Simulation summary

With PBEsol, we obtain for Nb4AsP3 in Cm a total energy with respect to the C2-ordered phase of -6.256 meV/atom.